Calculated properties

CdZnSeTe [Pmm2] by DFT (r2SCAN) => frequency of the lowest Γ-point optical mode (negative values denote imaginary frequencies) 47.71 cm⁻¹, directionally averaged lattice thermal conductivity κL at 300 K 5.946 W m⁻¹ K⁻¹, mean phonon thermal conductivity κph at 300 K, excluding phonon-isotope scattering 6.076 W m⁻¹ K⁻¹
Ba4CaTe5 [R-3m] by hybrid DFT (HSE06) (remark: without LO-TO splitting) => highest optical phonon frequency at Γ 185 cm⁻¹
NbMoSi2 [P3m1], on the lattice of NbMoAs2 by HSE12s => calculated band gap 0.0 eV
Ba₂CdBiAs [Cmc2₁] by DFT (r2SCAN) => average distance from As to its 2 nearest neighbors 2.806 angstrom
Mo₆N [P-31m] by DFT (PBEsol) => ΔEf 0.0 eV atom⁻¹
Hf2Nb2Zn [I4/mmm] by AM05 => density of states within about 0.4 eV of the Fermi energy 0.961 states/eV per atom
FePd₂Cu [P4/mmm] by DFT (PBEsol) => longitudinal sound velocity vl (polycrystalline) 5.146 km/s, shear sound speed (polycrystalline) 2.547 km/s, Debye temperature ΘD from the average sound velocity 360.9 K
SrZn₂GaGe [Fmm2] by HSEsol => mean atomic volume 20 A^3/atom
AuAgSn [Imm2] by HISS+SOC => calculated band gap 0.0 eV
Ir2BiSbP2 [P21] by PET-OMat-S (machine-learned potential) => shear sound speed (polycrystalline) 2.707 km/s, Debye temperature ΘD from the average sound velocity 332.0 K
zinc blende Si₀.₅Ge₀.₅, uniaxial [110] strain of +1.5% by PET-OMat-S (machine-learned potential) => mean atomic volume 22 A^3/atom
Ba₃InO [Pm-3m], biaxial ε∥ = +2%, (001) plane by DFT (r2SCAN) => out-of-plane (c-axis) ρλ product 17.70 10⁻¹⁶ Ω m², strain-induced change in total energy 3.993 meV atom⁻¹, average in-plane stress (σxx + σyy)/2 (tensile > 0) 0.902 GPa